First-principles data

We ran mBEEF on tetragonal Si₂Ta₂V in #127 and found that its ΔEf is -0.48 eV/atom. When hexagonal MoSb₂Y₆ in #189 is calculated with r²SCAN, the ΔEf is -0.64 eV/atom. When monoclinic Ge₃SSeTe in #8 is calculated with DFT-LDA (remark: doubtful: it includes the strain energy of another functional's geometry), the ΔEf is -0.19 eV/atom. When monoclinic PdSe₄Sn in #14 is calculated with PET-MAD-S 1.6 (machine-learned potential) (remark: doubtful: it relaxed to a cell whose proportions differ from the given one's by over 8%), the ΔEf is -0.21 eV/atom.